Simulation summary

a collision-limit estimate on PBE0-D3(BJ) gives the gas-phase reaction Ti(NMe2)3 → Ti(NMe2)2 + NMe2 (remark: not checked against measurements) a log10 of an upper bound on the high-pressure rate constant in s⁻¹ (200 °C) of -16.9, a log10 of an upper bound on the high-pressure rate constant in s⁻¹ (300 °C) of -10.6 and a log10 of an upper bound on the high-pressure rate constant in s⁻¹ (400 °C) of -6.1.
binary-encounter-Bethe (BEB) theory on Hartree-Fock orbitals with an ωB97M-V threshold predicts that gaseous SiEt2Cl2 (name: dichlorodiethylsilane) (remark: not checked against measurements) has a peak total electron-impact ionization cross section of 19.6 Å² and an electron energy at the peak of the ionization cross section of 72 eV.
DFT (r2SCAN) gives B at the Σ9 (221)[1-10] symmetric tilt grain boundary in fcc Rh (interstitial occupancy, solute areal density of 1.15×10¹⁴ cm⁻²) a shortest B-Rh distance of 2.09 Å, a Bader charge of the B solute of 0.17 e and an expansion normal to the boundary, relative to the clean one of 0.05 Å.
DFT (r2SCAN) gives an O atom (of a hydroxyl; neighbours Ga at 1.91 Å (which has 4 O), In at 2.24 Å (5 O), Zn at 2.33 Å (5 O); H at 0.973 Å; 0.97 Å from the defect) at interstitial H (charge -1; as a hydroxyl; nearest metals Ga at 2.5 Å, Zn at 2.6 Å, Ga at 2.6 Å, In at 2.8 Å and Ga at 3.0 Å) in amorphous InGaZnO4 (cooled at 270 K/ps) (remark: not checked against measurements; a learned potential made the glass; metals trap two of the electrons, and in HSE06 such forms are almost never as stable as charge +1; includes a lasting rearrangement of the glass; without the cell's charged background, about 0.2 eV higher per unit of positive charge; with the core hole its sign may differ) an initial-state O 1s binding-energy shift (relative to its element's mean in the defect-free film) of 1.15 eV and an initial-state O 1s binding-energy shift (relative to the same atom without the defect) of 1.76 eV.
r2SCAN+rVV10 predicts that the reaction Mg* + F* + H2(g) → MgH* + HF(g) at a top Mg atom (originally bonded to 5 F) on MgF$_{2}$ (110) surface (surface unit cell of 1.58 nm²) (remark: not checked against measurements; a state may be metastable) has a reaction energy of the ligand's uptake of 2.60 eV.
r2SCAN+rVV10 predicts that the reaction Si-Si + HF → Si-F + H-Si of one molecule with one Si-Si bond in amorphous SiOₓ with x = 1.5 (modelled as Si44O66) (mean over 3 typical bonds) (remark: this method missed its lab check on reaction energies; the glass is a bond-switching model) has a reaction energy (from the free gas and the empty glass, negative if favourable) of -0.77 eV.
r2SCAN+rVV10 gives single Bi atom on freestanding pristine monolayer 1H-MoSe$_{2}$ (at the saddle point for penetration through the sheet) a deformation energy of the sheet of 7.24 eV.
r2SCAN+rVV10//rev-vdW-DF2 predicts that the reaction Ti(CH3CH(CH3)O)(CH3C(CH3)O)* → Ti(CH3CH(CH3)O)* + CH3C(CH3)O* on Al-terminated γ-TiAl(110) (remark: the same calculation in rev-vdW-DF2 missed its lab check; the energy of spin polarization is rev-vdW-DF2's; the slab's lower magnetic state isn't used) has an activation barrier from the adsorbed reactant of 1.83 eV.
DFT (r2SCAN) gives sulfur adsorption system on fcc copper (110) with one adsorbed atom per cell (lateral cell area of 108 Å²) a mean Cu-S bond length between added atoms and the substrate of 2.37 Å.
r2SCAN + T-matrix and Boltzmann transport predicts that Cu at an interstitial site (Cu$_{i}$) in Si (1×10²⁰ cm⁻³ of defects in the +1 charge state, neglecting phonon-carrier scattering) (remark: this method missed its lab check on dopants that give free carriers; rough, as an atom is too loosely held to be harmonic) has a lattice thermal conductivity at 300 K (with only the defect's force-constant change, as if it had no mass) of 121 W/(m K).
r2SCAN+rVV10//rev-vdW-DF2 predicts that an adlayer of Cp on W(110) (1.78 nm² cell) (remark: not checked against measurements) has a mean formation energy per adsorbate (3.9 per nm², against CH4(g) and H2(g)) of 4.57 eV.
PBEsol on rescaled r2SCAN geometries (VASP) predicts that Sc on Si's site at the intrinsic stacking fault on (111) in SiC (F-43m) (charge -1) (remark: not checked against measurements; uncertain by about 0.01 eV from the potential step across the fault) has a segregation energy (on the site nearest the fault plane, negative if bound, from the side of the polar fault on which the guest's energy is lower) of -0.107 eV.
r2SCAN+rVV10 predicts that one Ni atom on an ideal, vacancy-free GaS ML membrane (freestanding) (remark: not checked against measurements) has a barrier to pass through the sheet from its deepest site of 1.78 eV.
a collision-limit estimate on ωB97M-V//PBE0-D3(BJ) predicts that the gas-phase reaction BCl(NMe2)2 → B(NMe2)2 + Cl (remark: not checked against measurements) has a log10 of an upper bound on the high-pressure rate constant in s⁻¹ (200 °C) of -39.7, a log10 of an upper bound on the high-pressure rate constant in s⁻¹ (300 °C) of -29.7 and a log10 of an upper bound on the high-pressure rate constant in s⁻¹ (400 °C) of -22.7.
scalar-relativistic r2SCAN predicts that an isolated pair of neutral K and Tc atoms (lowest electronic state found, spin-unrestricted) has an expectation value of S² (0.6 Å apart) of 0.00, an expectation value of S² (0.7 Å apart) of 0.00, an expectation value of S² (0.8 Å apart) of 0.00, an expectation value of S² (0.9 Å apart) of 0.00, an expectation value of S² (1 Å apart) of 2.01 and an expectation value of S² (1.1 Å apart) of 2.01.
HSE06-D3(BJ)//r2SCAN+rVV10 gives the reaction O-H* + O-Hf(NEtMe)3* → (O)2Hf(NEtMe)2* + HNEtMe (later ligand exchange; following O-H* + Hf(NEtMe)4 → O-Hf(NEtMe)3* + HNEtMe; the grafted Hf is bonded to one O and two OH of the surface) on hydroxylated α-Al2O3(0001), with 15.3 bridging OH per nm² (1.37 nm² cell) (remark: r2SCAN+rVV10 missed its lab check on barriers) an activation barrier of 0.02 eV, a reverse barrier (from the adsorbed products) of 0.26 eV and an overall barrier (largest rise from any state to a later one, desorption included) of 0.95 eV.
PBE0-D3(BJ)/SMD//B3LYP-D4 gives the reaction of aqueous HCl with SiH(SiH$_{3}$)$_{2}$-H (a cluster model of silicon) that breaks the Si-H bond (adduct-free direct pathway, 1 M etchant as a preformed complex, 3 added explicit waters) (remark: this method missed its lab check; the change with temperature is unreliable) a log10 of the Eyring rate per bond in s⁻¹ (80 °C, 1 mol/L of preassociated etchant) of -3.3.
r2SCAN+rVV10 predicts that polar orthorhombic (Pca21) ZrO2 with Mg on 3.12% of the cation sites and Ta on 6.25% of the cation sites (stress-free, one quasi-random Zr29Ta2MgO64 cell, single domain, axis 1 the long one and 3 along the polarization as counted from fluorite) (remark: not checked against measurements) has a piezoelectric constant d33 of -2.7 pm/V, a piezoelectric constant d31 of -3.2 pm/V, a piezoelectric constant d32 of -3.0 pm/V, a piezoelectric constant d15 of -3.2 pm/V, a piezoelectric constant d24 of 8.5 pm/V and a piezoelectric constant d33,f of a clamped film (along c) of -4.54 pm/V.
G0W0@r2SCAN gives a-In-Ga-Zn-O with an In:Ga:Zn atomic ratio of 4:2:3 (remark: a learned potential made the glass; larger cells give narrower gaps) a calculated gap with tail states of 2.56 eV.
ωB97M-V//ωB97X-D3(BJ) gives the gas-phase ion-pair formation e⁻ + MoClBr2 → MoClBr⁺ + Br⁻ + e⁻ (remark: not checked against measurements) a thermochemical threshold energy at 0 K of 8.59 eV.
ωB97X-D3(BJ) gives a ligand-exchange intermediate for MoF$_{6}$(g) + TiCl$_{4}$(g) → MoClF$_{5}$(g) + TiCl$_{3}$F(g) (S = 0, new bonds formed and old bonds not yet broken) a Ti-F distance (bond that the reaction forms) of 2.02 Å and a Ti-F Mayer bond order (bond that the reaction forms) of 0.33.
PBE0-D3(BJ)//ωB97X-D3(BJ) gives the gas-phase dissociative ionization e⁻ + AlMe(acac) → AlMe + acac⁺ (rearranged) + 2 e⁻ (acac: acetylacetonato) (remark: not checked against measurements) a thermochemical threshold energy at 0 K of 12.47 eV.
HSE06 on r2SCAN geometries predicts that an O atom (bonded to 3 In and 1 Zn; 2.91 Å from the defect) at interstitial H (charge +1; as a hydroxyl; nearest metals In at 2.6 Å, In at 2.6 Å, In at 2.7 Å, In at 2.8 Å and In at 2.8 Å) in amorphous In-Zn oxide (In:Zn = 1:1) (remark: such values missed their lab check; a learned potential made the glass; includes a lasting rearrangement of the glass; the sign means little, as η is near 1) has a quadrupole coupling C_Q of ¹⁷O of 3.19 MHz.
PBEsol on r2SCAN geometries predicts that Mo diffusing by the vacancy mechanism in orthorhombic NiSi (Pnma) (at a Ni lattice site with a paired Ni vacancy, cell axes ordered b < a < c, rich limits bounded by the pure elements or by spontaneously forming vacancies, no competing compounds included) (remark: the same calculation in r2SCAN missed its lab check; diffusion in real samples may be far faster) has an activation energy of diffusion with equilibrium vacancies (Ni-rich) of 3.95 eV and an activation energy of diffusion with equilibrium vacancies (Si-rich) of 2.77 eV.